Simulation summary

compound, space group, system, method, remark, net moment [μB/atom]
Hf2TiGa2, P4/mbm, -, DFT (PBEsol), -, 0.2
orthorhombic Fe5Si (010) surface, Cmmm, 5.9 Å film, DFT (PBEsol), -, 1.5
orthorhombic Ni2CoB (110) surface, Cmcm, 7.8 Å film, DFT (PBEsol), -, 0.4
tetragonal GaFe8, I4/mmm, -, BEEF-vdW, -, 2.1
trigonal Ni2PdCo (11-20) surface, P3m1, 7.7 Å film, DFT (PBEsol), -, 0.9
YMnFeSi2, I-4m2, "(100) surface, 3.8 Å film", HSE06 hybrid DFT, -, 1.2
orthorhombic Rh3Co2Ru3, Pmm2, -, DFT (PBEsol), -, 0.3
tetragonal NiPt4Co4 (110) surface, I4/mmm, 11.2 Å film, GAM, -, 1.2
monoclinic MnCaCl4, P2/m, -, rVV10, -, 0.8
orthorhombic VTiW2O8 (100) surface, Imm2, 10.1 Å film, HSE06 hybrid DFT, -, 0.0
Ni5Cu, P4/mmm, "(110) surface, 3.5 Å film", HSE12s, "doubtful: the cells may be in different spin or electronic states, so their differences needn't come from the stated change", 0.8
orthorhombic Cd9YCe2, Immm, -, PBEsol+SOC, -, 0.1